substrate-free HfO$_2$ film with a thickness of 6 cation layers, cut parallel to the (001) plane of the polar Pca21 crystal, [001] polar axis, two-sided NH$_3$ adsorption, 2 per side per 26 Å² cell, sides defined by the as-cut polarization by one-shot HSE06 on r²SCAN+rVV10 orbitals and geometries (remark: not checked against measurements) -> relative energy of the parent bulk polymorph, referenced to bulk monoclinic P21/c 71.9 meV per cation
substrate-free ZrO$_2$ film with a thickness of 8 cation layers, cut parallel to the (111) plane of the polar Pca21 crystal, without surface passivation, polar axis along [001] by PBEsol on r²SCAN+rVV10 geometries (remark: not checked against measurements) -> relative energy of the parent bulk polymorph, referenced to bulk monoclinic P21/c 52.3 meV per cation, vacuum level on the side the polarization points toward minus that on the opposite side -2.31 eV
a free-standing (011) film of 10 cation layers cut from polar orthorhombic (Pca21) Hf0.5Zr0.5O2, polar axis c, Hf and Zr in alternate planes, bare by PBEsol on r²SCAN+rVV10 geometries (remark: not checked against measurements) -> relative energy of the parent bulk polymorph, referenced to bulk monoclinic P21/c 55.2 meV per cation